First-principles data

| crystal | symmetry | theory | result |
|---|---|---|---|
| Sr₂AgIn₇ | P4̄m2, #115 | DFT-r2SCAN | unscreened free-carrier plasma energy ħω_p 4.27 eV; minimum unscreened ħω_p over polarizations 2.08 eV; position of the lowest plasmon resonance 10.92 eV; plasmonic FOM (−Re ε/Im ε) at 633 nm 0.18; solar absorptance of an opaque sample 38 %; daylight transmittance of a 10 nm film 19 % |
| La₂YRh₄As₃ | P4̄m2, #115 | DFT-r2SCAN | unscreened free-carrier plasma energy ħω_p 1.92 eV; minimum unscreened ħω_p over polarizations 1.43 eV; position of the lowest plasmon resonance 13.75 eV; solar absorptance of an opaque sample 51 %; daylight transmittance of a 10 nm film 22 %; hyperbolic spectral bandwidth Δ(ħω) 0.00 eV |
| Ca₂PtZn₃ | P6₃/mmc, #194 | DFT-r2SCAN | unscreened free-carrier plasma energy ħω_p 4.66 eV; minimum unscreened ħω_p over polarizations 4.54 eV; position of the lowest plasmon resonance 11.36 eV; plasmonic FOM (−Re ε/Im ε) at 633 nm 0.36; solar absorptance of an opaque sample 34 %; daylight transmittance of a 10 nm film 29 % |
| La₄GeAsS₂ | P2/m, #10 | r²SCAN+rVV10 | unscreened free-carrier plasma energy ħω_p 3.26 eV; position of the lowest plasmon resonance 11.76 eV; solar absorptance of an opaque sample 66 %; daylight transmittance of a 10 nm film 54 %; hyperbolic spectral bandwidth Δ(ħω) 0.00 eV; interband ε2 averaged over 800–2500 nm 4.5 |
| Rh₃Ga₂Al | P4/mmm, #123 | DFT-r2SCAN | unscreened free-carrier plasma energy ħω_p 4.83 eV; minimum unscreened ħω_p over polarizations 4.62 eV; position of the lowest plasmon resonance 19.62 eV; solar absorptance of an opaque sample 48 %; daylight transmittance of a 10 nm film 31 %; hyperbolic spectral bandwidth Δ(ħω) 0.00 eV |
| Ta₈Al₇ | P4₂/mnm, #136 | DFT-r2SCAN | unscreened free-carrier plasma energy ħω_p 2.16 eV; minimum unscreened ħω_p over polarizations 2.05 eV; position of the lowest plasmon resonance 19.36 eV; solar absorptance of an opaque sample 40 %; daylight transmittance of a 10 nm film 19 %; hyperbolic spectral bandwidth Δ(ħω) 0.00 eV |
| ScRuSn2 | I4/mmm | DFT-r2SCAN | unscreened free-carrier plasma energy ħω_p 4.98 eV; minimum unscreened ħω_p over polarizations 4.87 eV; position of the lowest plasmon resonance 14.74 eV; plasmonic FOM (−Re ε/Im ε) at 633 nm 0.17; solar absorptance of an opaque sample 35 %; daylight transmittance of a 10 nm film 18 % |
| Ti₆SiSb₂ | P6̄2m, #189 | DFT-r2SCAN | unscreened free-carrier plasma energy ħω_p 1.54 eV; minimum unscreened ħω_p over polarizations 1.48 eV; position of the lowest plasmon resonance 17.91 eV; plasmonic FOM (−Re ε/Im ε) at 633 nm 0.30; solar absorptance of an opaque sample 44 %; daylight transmittance of a 10 nm film 33 % |
| CaNiCu | Cm | DFT-r2SCAN | unscreened free-carrier plasma energy ħω_p 4.29 eV; minimum unscreened ħω_p over polarizations 3.76 eV; position of the lowest plasmon resonance 7.32 eV; plasmonic FOM (−Re ε/Im ε) at 633 nm 0.36; solar absorptance of an opaque sample 40 %; daylight transmittance of a 10 nm film 33 % |
| Sr₂PdAl₄Si₃ | P4̄m2, #115 | DFT-r2SCAN | unscreened free-carrier plasma energy ħω_p 3.69 eV; minimum unscreened ħω_p over polarizations 1.14 eV; position of the lowest plasmon resonance 13.67 eV; solar absorptance of an opaque sample 41 %; daylight transmittance of a 10 nm film 27 %; hyperbolic spectral bandwidth Δ(ħω) 0.16 eV |
| BaLa₄Al₅ | P4/mmm, #123 | DFT-r2SCAN | unscreened free-carrier plasma energy ħω_p 3.03 eV; minimum unscreened ħω_p over polarizations 2.32 eV; position of the lowest plasmon resonance 11.56 eV; plasmonic FOM (−Re ε/Im ε) at 633 nm 0.16; solar absorptance of an opaque sample 39 %; daylight transmittance of a 10 nm film 19 % |
| La₂In₃ | Fdd2, #43 | DFT-r2SCAN | unscreened free-carrier plasma energy ħω_p 2.06 eV; minimum unscreened ħω_p over polarizations 1.54 eV; position of the lowest plasmon resonance 11.57 eV; plasmonic FOM (−Re ε/Im ε) at 633 nm 0.10; solar absorptance of an opaque sample 44 %; daylight transmittance of a 10 nm film 25 % |